Simulation summary

Within r2SCAN meta-GGA, the (010) surface of Sc7Co2S2 (space group Imm2) (6.8 Å film) is found to have a workfunction of 3.95 eV.

Within SevenNet-0 (machine-learned potential), the tetragonal Ga2Co2Sr (100) surface (space group I4/mmm, #139) (4.1 Å thick) is found to have a specific surface energy of 0.93 J m-2.